Computed values

## Hf2ZrTaSe8, 2D slab, +1% uniaxial strain in its plane, at right angles to a shortest lattice vector
GGA-PBEsol results
lattice constant a: 3.628 Å
cell parameter along the b axis: 12.74 Å
⟨d_NN⟩: 2.624 Å
thickness t measured between outermost atomic centres: 3.223 Å
minimum distance from Ta to its nearest neighbors: 2.593 Å
distance from tantalum to the furthest atom in its first coordination sphere: 2.601 Å